{"formula": "Ni6TiSi3Ge", "sg": "Amm2", "xc": "HSEsol", "theoretical electronic band gap [eV]": 0.00}
{"formula": "KGaPo2", "sg": "I4/mcm", "case": "Ge atom occupying a Ga lattice site, 1/8 substitution", "xc": "hybrid DFT (HSE06)", "largest local magnetic moment (spin contribution) [μ_B]": 0.065}
{"formula": "Cs2Ga3 (101)", "sg": "I4/mmm", "case": "5.8 Å thick", "xc": "BEEF-vdW", "work function Φ [eV]": 1.92}
{"formula": "CuFeSb (100)", "sg": "P4/nmm", "case": "5.8 Å thick", "xc": "DFT (r2SCAN)", "surface energy γ [J/m2]": 1.13}
{"formula": "HfSnS4", "sg": "Imma", "xc": "DFT (PBEsol)", "electron band mass [m_e]": 0.26}
{"formula": "Pd7SnP2", "sg": "Fmmm", "case": "Pt substituting for Pd (12-fold site), 1 in 21", "xc": "DFT (r2SCAN)", "ΔE_sub [eV]": 0.19}
{"formula": "BaPtZn3", "sg": "Cmc21", "case": "(010) surface, 6.0 Å film", "xc": "hybrid DFT (HSE06)", "theoretical electronic band gap [eV]": 0.00}
{"formula": "Ti3Ir", "sg": "Fm-3m", "xc": "hybrid DFT (HSE06)", "density of states within about 0.2 eV of the Fermi energy [states/eV per atom]": 1.179, "⟨v_F⟩ [10⁵ m/s]": 3.631}
{"formula": "Pt2Se3Te", "sg": "P2/m", "case": "neutral Se vacancy (site 3 of 3), 24-atom cell, from the pure elements", "xc": "rVV10", "formation enthalpy [eV]": 1.80}
{"formula": "Ga4N3P", "case": "(11-20)-cut slab, film thickness ~8 Å, plane indexed on the ordered lattice, As replacing the outermost P atoms", "xc": "DFT (r2SCAN)", "electron affinity χ [eV]": 4.20}
{"formula": "MgFeF4", "sg": "C2/c", "xc": "hybrid DFT (HSE06)", "E_form [eV atom⁻¹]": -3.09}
{"formula": "La3Cu3Sb4", "sg": "I-43d", "case": "Y atom occupying a La lattice site, 1/12 substitution", "xc": "DFT (r2SCAN)", "cell parameter a [Å]": 9.864, "⟨d_NN⟩ (dopant site, 12-fold coordination) [Å]": 3.241, "relative variation of the volume per atom [%]": -0.744}